Computed values

We ran harmonic transition-state theory on r²SCAN+rVV10//rev-vdW-DF2 on Rh(acac)3* decomposition to Rh(CH3C(O)CHC(CH2)O)(acac)2* and H* over Rh(211) (acac: acetylacetonate) (remark: the same calculation in rev-vdW-DF2 missed its lab check on barriers; the slab's lower magnetic state isn't used) and found that its log10 of the forward rate constant in s⁻¹ at 200 °C is 11.2, its log10 of the forward rate constant in s⁻¹ at 300 °C is 11.3, its log10 of the forward rate constant in s⁻¹ at 400 °C is 11.3, its log₁₀(k_−1/s⁻¹), reverse step, per site with θ = 1 for each reacting adsorbate, T = 300 °C is -8.3 and its log10 γ at 300 °C, γ = reaction probability per gas-surface collision is 0.0.
We ran harmonic transition-state theory on rev-vdW-DF2 on the dissociation step *CHCHCCH → *C2H2 + *CHC on the (110) facet of Mo (remark: this method missed its lab check on barriers) and found that its log10 of the forward rate constant in s⁻¹ at 200 °C is 8.9, its log10 of the forward rate constant in s⁻¹ at 300 °C is 9.6, its log10 of the forward rate constant in s⁻¹ at 400 °C is 10.1 and its log₁₀(k_−1/s⁻¹), reverse step, per site with θ = 1 for each reacting adsorbate, T = 300 °C is 1.0.
We ran harmonic transition-state theory on rev-vdW-DF2 on the reaction Cu(acac)* + O* → Cu* + CH3C(O)2CHC(CH3)O* on Cu(111) (acac: acetylacetonate) (remark: this method missed its lab check on barriers; the saddle is only one stage's, and another may be higher; DFT didn't follow the whole path) and found that its 200 °C forward rate constant per site at unit coverages, log10(k/s⁻¹) is -1.1, its 300 °C forward rate constant per site at unit coverages, log10(k/s⁻¹) is 1.0, its 400 °C forward rate constant per site at unit coverages, log10(k/s⁻¹) is 2.5 and its log₁₀(k_−1/s⁻¹), reverse step, per site with θ = 1 for each reacting adsorbate, T = 300 °C is 10.1.
When the reaction CHCHO* → HCO* + CH* on Ru(10-15) is calculated with harmonic transition-state theory on r²SCAN+rVV10//rev-vdW-DF2 (remark: the same calculation in rev-vdW-DF2 missed its lab check on barriers), the log10 of the forward rate constant in s⁻¹ at 200 °C is 3.9, the log10 of the forward rate constant in s⁻¹ at 300 °C is 5.5, the log10 of the forward rate constant in s⁻¹ at 400 °C is 6.7 and the log₁₀(k_−1/s⁻¹), reverse step, per site with θ = 1 for each reacting adsorbate, T = 300 °C is -0.6.
When the reaction BN* → B* + N* on Si-terminated tetragonal WSi2(112) is calculated with harmonic transition-state theory on r²SCAN+rVV10//rev-vdW-DF2 (remark: the same calculation in rev-vdW-DF2 missed its lab check on barriers; the surface itself rearranges), the log10 of the forward rate constant in s⁻¹ at 200 °C is -3.9, the log10 of the forward rate constant in s⁻¹ at 300 °C is -1.0 and the log10 of the forward rate constant in s⁻¹ at 400 °C is 1.1.
We ran harmonic transition-state theory on r²SCAN+rVV10//rev-vdW-DF2 on ZnF2* dissociation to ZnF* + F* at the (111) surface of iridium (remark: the same calculation in rev-vdW-DF2 missed its lab check on barriers) and found that its log10 of the forward rate constant in s⁻¹ at 200 °C is 9.9, its log10 of the forward rate constant in s⁻¹ at 300 °C is 10.3, its log10 of the forward rate constant in s⁻¹ at 400 °C is 10.6, its log₁₀(k_−1/s⁻¹), reverse step, per site with θ = 1 for each reacting adsorbate, T = 300 °C is 11.1 and its log10 γ at 300 °C, γ = reaction probability per gas-surface collision is 0.0.
When the reaction Hf(N(CH3)2)* + H* → Hf* + HN(CH3)2* on Si-terminated HfSi(210) (axes b < c < a) is calculated with harmonic transition-state theory on r²SCAN+rVV10//rev-vdW-DF2 (remark: the same calculation in rev-vdW-DF2 missed its lab check on barriers; a lower minimum lies just before the saddle; only an estimate, as no saddle converged), the 200 °C forward rate constant per site at unit coverages, log10(k/s⁻¹) is -3.4, the 300 °C forward rate constant per site at unit coverages, log10(k/s⁻¹) is -0.5 and the 400 °C forward rate constant per site at unit coverages, log10(k/s⁻¹) is 1.5.
When the reaction CH3CH* → CH3C* + H* on Al-terminated RuAl(100) is calculated with harmonic transition-state theory on r²SCAN+rVV10//rev-vdW-DF2 (remark: the same calculation in rev-vdW-DF2 missed its lab check on barriers), the log10 of the forward rate constant in s⁻¹ at 200 °C is -0.7, the log10 of the forward rate constant in s⁻¹ at 300 °C is 1.7, the log10 of the forward rate constant in s⁻¹ at 400 °C is 3.3 and the log₁₀(k_−1/s⁻¹), reverse step, per site with θ = 1 for each reacting adsorbate, T = 300 °C is 7.9.